Computed values

| Formula | Symmetry | System | Functional | Remark | Result |
|---|---|---|---|---|---|
| bare (0001) β-Si3N4 | - | W atom (bonded to 6 C) of intact adsorbed W(CO)6, coverage 0.67 per nm² | PBEsol ΔSCF on r²SCAN+rVV10 geometries | its lab check passed, but had no case like this; the surface is metastable, as it has a lower form; its calibration, in a metal, may not carry over; less sure for a transition metal in a compound | W 4f7/2 BE (vs. E_vac of the adsorbate-free surface, one-point calibration to experiment) 35.07 eV |
| beta-Ga2O3 | - | fluorine replacing oxygen neighboring iron replacing gallium, charge +1, spin 5/2, on the O site with 3 Ga at a mean 1.91 Å and the Ga site with 6 O at a mean 2.00 Å, about C1 symmetry, nucleus: O with 3 Ga at 1.87 to 2.14 Å and 1 Fe at 2.02 Å, 2.02 Å from the atom with the most spin | DFT-HSE06 | - | isotropic ¹⁷O HFCC -10.2 MHz; anisotropic ¹⁷O hyperfine coupling constant b (A∥ = a + 2b) -2.84 MHz; oxygen-17 quadrupole coupling constant (QCC) -2.55 MHz; EFG asymmetry parameter η 0.19; site spin magnetisation (Voronoi-cell integration) 0.096 electrons; s contribution to the site's PAW-sphere spin magnetisation 0.006 electrons |
| clean (2 × 1) Si(001) surface | - | band of the antisymmetric Ge-H stretch of GeH2 bonded to Ge (one mode per cell) at the reacting site after the step Ge2H6(g) → Ge2H5* + H* (at neighbouring atoms of two dimers in one row (bare Si and bare Ge)), 2.4 nm² cell | DFT-PBEsol | not checked against measurements; the product may have lower forms | infrared intensity I⊥ (per cell, field perpendicular to the surface plane) 0.2 km/mol |
| ferroelectric orthorhombic HfO2 | - | interstitial hydrogen atom neighboring an interstitial hydrogen atom, charge -2, C1 symmetry, local vibrational mode: the highest of 6 | DFT-r2SCAN | - | mode kinetic energy fraction on the defect H with the shorter nearest-neighbor H–Hf distance 0.95; fraction of the mode's kinetic energy on the defect H atom that is farther from its nearest Hf 0.04 |
| a-In-Ga-O (cation ratio In:Ga = 2:1) | - | O atom (bonded to 2 In and 2 Ga; 3.91 Å from the defect) at an O vacancy holding two H (charge +2; as one H on metal and a hydroxyl; the missing O was bonded to 4 In; nearest metals In at 2.1 Å, In at 2.2 Å, In at 2.5 Å, In at 2.6 Å and Ga at 3.6 Å) | HSE06 on r²SCAN geometries | such values missed their lab check; a learned potential made the glass | NQCC C_Q for ¹⁷O -2.86 MHz |
| gaseous As(vinyl)2 | - | name: divinylarsenic | binary-encounter-Bethe (BEB) theory on G0W0 levels//ωB97X-D3(BJ) | this method missed its lab check | maximum total electron-impact ionization cross section 14.9 Å² |
| NaCl-type MgO–CaO superlattice with (111) orientation | - | 2 and 2 cation planes in turn, stress-free, space group R-3m | r²SCAN+rVV10 | not checked against measurements | mean Mg–X distance (X = bonded atom) 2.176 angstrom; smallest nearest-neighbor distance around Mg 2.174 angstrom; CN_eff(Mg) 6; maximum Mg displacement from the ideal position 0.12 angstrom; mean Ca–X distance (X = bonded atom) 2.323 angstrom; smallest nearest-neighbor distance around Ca 2.323 angstrom |
| NH3* on Cl-precovered Rh(211), 5.6 Cl nm⁻² | - | 1.07 nm² cell | rev-vdW-DF2 | - | q_Bader(ads) 0.21 e; work function change upon adsorption, ΔΦ -0.36 eV; highest unscaled harmonic adsorbate frequency ω_max 3381 1/cm |
| solid Os(cod)(acac)2 | - | molecular crystal, space group P21/c, 4 formula units per primitive cell, hypothetical packing copied from the Ru analogue | rev-vdW-DF2 | this method missed its lab check on differences between like compounds; this functional's sublimation energies depend on the pseudopotentials | sublimation energy at 0 K without ZPE 129.8 kJ/mol; sublimation enthalpy at 298 K, estimated as the static lattice energy magnitude minus 2RT 124.8 kJ/mol; static sublimation energy without molecular relaxation 135.6 kJ/mol; energy change on relaxing an isolated molecule from its crystal geometry -5.8 kJ/mol |
| wurtzite GaN | P63mc | B on Ga's site next to Mn on Ga's site, in its lowest form at each charge | DFT-HSE06 | not checked against measurements | algebraically smallest eigenvalue of Pij, the elastic dipole tensor, in the +1 charge state with EF at the valence-band edge (positive if the crystal expands) -21.4 eV; P2 (principal elastic dipole components ordered P1 ≤ P2 ≤ P3, positive = expansive), q = +1, EF = E_VBM -18.5 eV; P1 in the +1 charge state for EF = Ev (elastic dipole principal values ordered P1 ≥ P2 ≥ P3, positive for dilatation of the crystal) -11.5 eV |
| amorphous InGaZnO_x (In/Ga/Zn molar ratio 2/1/2) | - | Zn atom (bonded to 5 O; 2.63 Å from the defect) at interstitial H (charge -1; as a hydroxyl; nearest metals In at 2.6 Å, Zn at 2.6 Å, Zn at 2.6 Å, In at 2.7 Å and In at 2.8 Å) | HSE06 on r²SCAN geometries | such values missed their lab check; a learned potential made the glass; it may ionize in a larger cell; metals trap two of the electrons, and in HSE06 such forms are almost never as stable as charge +1 | ⁶⁷Zn quadrupolar coupling constant C_Q 14.1 MHz |
| Si0.5Ge0.5(001) channel strained to Si with HfO2/SiO2 as gate dielectric | - | Hf atom (bonded to 7 O at 2.07 to 2.30 Å; 4.0 Å into the amorphous HfO2 from the SiO2/HfO2 interface nearest the channel's upper face) in a stack | r²SCAN ΔSCF on HSE06 geometries | atoms' shifts narrowly missed their lab check; one small model of the interface; the alloy is an ordered stand-in; a final state kept from drawing electrons into an empty level; the frozen core made Hf's shifts 21% too large in test molecules | ΔEB(Hf 4f) referenced to the average line position inside the a-HfO2 layer 0.07 eV |
| reaction Ir(CH2CHCHCH2)(Cp)* → Ir(cyclo[CCHCHCHCH])(CH2CHCHCH2)* + H* on Ir(111) precovered with 5.6 CO per nm² | - | 1.61 nm² cell | rev-vdW-DF2 | this method missed its lab check on clean surfaces' barriers; the barrier may be too low, as DFT didn't follow the whole path; any barrier to entering the layer is left out | transition-state level on the energy profile, with the gas-phase reactant as zero -0.73 eV |
| zinc interstitial in amorphous SnO2 | - | charge +2, mean over cells | DFT-r2SCAN | a learned potential made the glass | Bader net charge qB of Zn at the initial site of the migration path 1.33 e; M_tot (initial state of migration) 0.0 μ_B; dNN(Zn) in the initial state of migration 1.90 angstrom; E_strain(IS) of the amorphous host, migration 1.54 eV |
| Y/P-codoped Hf0.5Zr0.5O2 in the antipolar Pbca phase, 3.12 cation% Y and 3.12 cation% P | - | stress-free, one quasi-random Hf15Zr15YPO64 cell | DFT-PBEsol | not checked against measurements | min(apc, bpc, cpc) 5.014 angstrom; pseudocubic lattice parameter bpc, with apc ≤ bpc ≤ cpc 5.085 angstrom; longest pseudocubic lattice constant 5.253 angstrom |
| sinoite (Si2N2O) | - | palladium diffusing interstitially, path: the lowest for long-range travel along one line, charge +1 | DFT-HSE06 | a rival form or path lies close; the supercell may bias an open shell's anisotropy; not checked against measurements | dE_m/dε for in-plane biaxial strain, (001) plane (ε > 0 in tension) -72 meV/%; strain coefficient of the migration energy under uniaxial tension along [100] 1 meV/% |
| 4H-SiC | - | interstitial iridium atom, 4H polytype, charge +1 | DFT-r2SCAN | - | mean Bader charge on 2 C atoms at 3.0 Å from the defect centre -2.70 e; mean Bader charge on 2 C atoms at 3.2 Å from the defect centre -2.74 e; net atomic charge from Bader analysis for one C atom 3.3 Å from the center of the defect -2.73 e; net atomic charge from Bader analysis for one Si atom 3.3 Å from the center of the defect 2.73 e |
| low-density a-InGaZnO4 model with ρ = 5.53 g·cm⁻³ | - | Ga atom (bonded to 4 O; to 5 O without the defect; 2.44 Å from the defect) at an O vacancy with one H 4.3 Å away (charge +1; as H on metal; the missing O was bonded to 3 Ga and 1 Zn; the metals nearest to the vacant site are Ga at 2.1 Å, Zn at 2.2 Å, Ga at 2.4 Å, Ga at 2.5 Å and Ga at 3.1 Å) | DFT-r2SCAN | such values missed their lab check; a learned potential made the glass; the structure isn't a minimum in HSE06 | ⁷¹Ga C_Q -16.1 MHz; EFG asymmetry parameter η 0.77 |
| magnesium oxide (MgO) | - | carbon replacing oxygen, charge +4, C3v symmetry | HSE06 at r²SCAN's lattice | - | ⟨d(C–O)⟩ over 3 O neighbors of the defect C 1.450 angstrom |
| monolayer NbOClI in the NbOI2 structure, Cl on the upper side and I on the lower side | - | relaxed from a polar start | HSE06 on r²SCAN+rVV10 geometries | not checked against measurements | calculated band gap Eg 1.75 eV |
| inverse spinel Zn2SnO4 | P4122 | interstitial copper atom | r²SCAN with HSE06 band edges | a lower state may be missing; the carriers may be the host's own; a charge may not be stable | upper limit of the stable charge-state range 3 e |
| amorphous InGaZnO_x (In/Ga/Zn molar ratio 2/1/3) | - | O atom (neighbours Zn at 1.92 Å (which has 4 O), Zn at 2.02 Å (4 O), In at 2.16 Å (5 O), Zn at 2.16 Å (4 O); 2.25 Å from the defect) at an O vacancy (charge 0; the missing O was bonded to 3 In and 1 Zn; nearest metals In at 1.9 Å, Zn at 2.3 Å, In at 2.4 Å, In at 2.5 Å and Zn at 2.8 Å) | LAK ΔSCF on r²SCAN geometries | not checked against measurements; a learned potential made the glass; it may ionize in a larger cell | O 1s binding energy relative to the average for oxygen in the defect-free film -0.44 eV |
| cadmium telluride (CdTe) | - | fluorine replacing tellurium neighboring a cadmium-site vacancy, charge +1, Cs symmetry | HSE06 at r²SCAN's lattice | the structure may be metastable in r2SCAN | average F–Cd bond length (2 bonds of the defect F, 64-site supercell, single k-point) 2.196 angstrom |
| a Ge dangling bond (backed by three Ge) near the interface of GeO2 on Ge(001) | - | 0.9 Å into the Ge from interface 1, total charge 0, reaction: Ge• + HCl → Ge-Cl + H | DFT-r2SCAN | one path at one site in one model; an end point may not be fully relaxed; may include a change elsewhere in the stack; only H's modes are counted; not checked against measurements | zero-point vibrational energy (ZPVE) correction to the forward barrier height, with H -0.177 eV; ZPE(TS) − ZPE(initial state), D isotope -0.125 eV; zero-point contribution to the barrier of the back reaction with hydrogen -0.004 eV; zero-point contribution to the barrier of the back reaction with deuterium -0.003 eV; ZPE correction to the reaction energy (H) -0.173 eV; ZPE correction to the reaction energy (D) -0.123 eV |